Computed values

compound	symmetry	system	method	remark	result
NiCo$_{2}$Mo$_{3}$Si$_{3}$	P3m1	-	LAK	-	theoretical band gap 0.0 eV
TaYO$_{4}$	I4$_{1}$/a	at a pressure of 20 GPa	r²SCAN	doubtful	hole mass (harmonic mean over directions) 1.639 m_e